Calculated properties

compound & case & functional & remark & result \\
\hline
reaction SiOH* → OH* + Si* on Si-terminated tetragonal WSi2(112) & - & r2SCAN+rVV10//rev-vdW-DF2 & the same calculation in rev-vdW-DF2 missed its lab check; no saddle, as the path falls straight to the products & proposed-path barrier height above the adsorbed initial state 0.51 eV \\
hydrogen-terminated 4H-SiC(0001) with a single Si–H bond on every outermost Si atom & surface C atom (bonded to 4 Si, and to Ru of the adsorbate; 0.6 Å below the adsorbate-free surface's top heavy atom) beside reacted RuO4 (split into ORu (on C and Si) and 3 × OH (with H from the slab, on Si)), areal coverage of 1.02 per square nanometer & r2SCAN ΔSCF on r2SCAN+rVV10 geometries & its lab check passed, but had no case like this; other products may be lower & C 1s binding energy (referenced to the vacuum level of the adsorbate-free surface, calibrated to one measured line) 288.22 eV; C 1s binding energy shift relative to the substrate peak 0.25 eV; C 1s CLS in the initial-state approximation, relative to the substrate peak 0.35 eV; core-hole screening contribution to the C 1s BE shift relative to the substrate signal -0.10 eV \\